Compound & Space group & Functional & Remark & Result \\
\hline
NaMo2O4 & No. 2 & r²SCAN+U & - & site magnetic moment (max.) 1.74 μB; net magnetization 0.00 T \\
KFe2O3 & P21/m & r²SCAN+U & the magnetic order is undecided & site magnetic moment (max.) 3.92 μB; net magnetization 0.16 T; energy change from FM to the most stable non-FM ordering -58.4 meV per magnetic atom \\
NpRh2As2 & No. 139 & DFT-PBE & - & site magnetic moment (max.) 3.72 μB; net magnetization 0.00 T; Fermi-level spin polarization magnitude 0.0 %; energy change from FM to the most stable non-FM ordering -70 meV per magnetic atom \\
Ca2CuO2Br2 & No. 139 & DFT-r2SCAN & - & site magnetic moment (max.) 0.50 μB; net magnetization 0.00 T; energy change from FM to the most stable non-FM ordering -88 meV per magnetic atom \\
Fe2OCl4 & No. 12 & r²SCAN+U+rVV10 & - & site magnetic moment (max.) 3.58 μB; net magnetization 0.00 T; energy change from FM to the most stable non-FM ordering -195 meV per magnetic atom \\
MnCr2NbO8 & No. 44 & r²SCAN+U & - & site magnetic moment (max.) 2.70 μB; net magnetization 0.77 T; Fermi-level spin polarization magnitude 100 %; energy change from FM to the most stable non-FM ordering 4 meV per magnetic atom \\
FeSbO4 (iron antimonate) & No. 13 & DFT-r2SCAN & - & site magnetic moment (max.) 3.88 μB; net magnetization 0.00 T; energy change from FM to the most stable non-FM ordering -36 meV per magnetic atom \\
FeCoP & No. 216 & DFT-r2SCAN & - & site magnetic moment (max.) 1.73 μB; net magnetization 0.00 T; Fermi-level spin polarization magnitude 0.0 %; energy change from FM to the most stable non-FM ordering -14 meV per magnetic atom \\